{"compound": "hydroxylated α-cristobalite SiO2(101) (4.9 OH/nm², single silanols)", "system": "etch step (*NH)2(*O)SiF + H(g) → (*NH)2SiHF + *O• (H• breaking the Si-O back bond, from the Si side; NH in place of two of the site's O neighbours), cell area 1.63 nm²", "method": "transition-state theory on r2SCAN+rVV10", "remark": "this method missed its lab check on barriers; a lower path may exist; semilocal DFT tends to lower or remove radicals' barriers; the saddle may be that of another motion", "log10 of the rate of crossing the barrier in s⁻¹ (from the gas at 1 Torr, per free site, 25 °C)": -32.0, "log10 of the rate of crossing the barrier in s⁻¹ (from the gas at 1 Torr, per free site, 250 °C)": -16.1, "log10 of the rate of crossing the barrier in s⁻¹ (from the gas at 1 Torr, per free site, 600 °C)": -7.7}
{"compound": "Ge(110) surface with its remaining dangling bonds terminated by H", "system": "reaction GeH3SiH3(g) → GeH2SiH3* + H* (dissociative adsorption) at two bonded surface atoms (bare Ge and bare Ge), 1.36 nm² supercell", "method": "transition-state theory on RPBE//r2SCAN+rVV10", "remark": "r2SCAN+rVV10 missed its lab check on barriers", "log10 of the rate of crossing the barrier in s⁻¹ (from the gas at 1 Torr, per free site, 300 °C)": -7.4, "log10 of the rate of crossing the barrier in s⁻¹ (from the gas at 1 Torr, per free site, 400 °C)": -6.1, "log10 of the rate of crossing the barrier in s⁻¹ (from the gas at 1 Torr, per free site, 500 °C)": -5.1}
{"compound": "bare Si(111), with adatoms and rest atoms (2×2)", "system": "etch step CCl4(g) → CCl3 (on 1 Si) + Cl (on 1 Si) (CCl4 breaking its C-Cl bond), 1.54 nm² cell", "method": "transition-state theory on RPBE//r2SCAN+rVV10", "remark": "not checked against measurements", "log10 of the rate of crossing the barrier in s⁻¹ (from the gas at 1 Torr, per free site, 250 °C)": -1.3, "log10 of the rate of crossing the barrier in s⁻¹ (from the gas at 1 Torr, per free site, 600 °C)": 0.2}
{"compound": "Si0.5Ge0.5(100)(2×1) with two Cl per dimer (one on each atom)", "system": "etch step (*Si)2GeCl2 + HCl(g) → (*Si)GeCl3 + *SiH (HCl breaking the Ge-Si back bond; once the site has reacted with 1 HCl), central Ge with r(Ge–Cl) = 2.17, 2.19 Å and r(Ge–Si) = 2.41, 2.43 Å before reaction, scissile bond 2.43 Å, A_cell = 1.22 nm²", "method": "transition-state theory on RPBE//r2SCAN+rVV10", "remark": "r2SCAN+rVV10 missed its lab check on barriers; includes the strain of a crowded layer; one random arrangement of the alloy", "log10 of the rate of crossing the barrier in s⁻¹ (from the gas at 1 Torr, per free site, 25 °C)": -32.9, "log10 of the rate of crossing the barrier in s⁻¹ (from the gas at 1 Torr, per free site, 250 °C)": -17.6, "log10 of the rate of crossing the barrier in s⁻¹ (from the gas at 1 Torr, per free site, 600 °C)": -9.3}
{"compound": "diamond(111) with one H per top-layer C atom", "system": "reaction C-H* + ZnEt2 → C-ZnEt* + C2H6 (ligand exchange on a hydrogen-ended surface), 0.88 nm² supercell", "method": "transition-state theory on HSE06-D3(BJ)//r2SCAN+rVV10", "remark": "not checked against measurements", "log10 of the rate of crossing the barrier in s⁻¹ (from the gas at 1 Torr, per free site, 100 °C)": -28.9, "log10 of the rate of crossing the barrier in s⁻¹ (from the gas at 1 Torr, per free site, 200 °C)": -22.7, "log10 of the rate of crossing the barrier in s⁻¹ (from the gas at 1 Torr, per free site, 300 °C)": -18.5, "log10 of the rate of crossing the barrier in s⁻¹ (from the gas at 1 Torr, per free site, 400 °C)": -15.6, "log10 of the rate constant of crossing the barrier in s⁻¹ (from the adsorbed state, 100 °C)": -23.5, "log10 of the rate constant of crossing the barrier in s⁻¹ (from the adsorbed state, 200 °C)": -15.9}